Computed values

trigonal AsTeCl in P3m1 | r2SCAN+D4 | enthalpy of formation: -0.40 eV/atom
monoclinic Ca2CoReO6 (calcium cobalt rhenium oxide) in P2_1/c | r2SCAN+U | enthalpy of formation: -2.43 eV/atom